Simulation summary

| compound | symmetry | theory | remark | mixing energy relative to TiVO4 and TiNbO4 in the Cmmm structure [meV per atom] |
|---|---|---|---|---|
| NbO8Ti2V | Immm | DFT (PBEsol) | doubtful: it includes the strain energy of another functional's geometry | -29.21 |